First-principles data

hydroxylated w-ZnO(0001) with a bridging OH coverage of 5.6 nm⁻², surface Zn atom (bonded to 4 O; 1.2 Å below the adsorbate-free surface's top heavy atom) beside intact adsorbed iPrOH, coverage 0.92 per nm² / HSE06 ΔSCF on r²SCAN+rVV10 geometries (remark: the slab has an unscreened polarization field; the slab's own field lowers the top's lines by roughly 0.2 eV against the substrate's; at best metastable, as a reacted form is lower; a bond of the surface opens) / Zn 2p3/2 relative binding energy (substrate line set to zero) 0.21 eV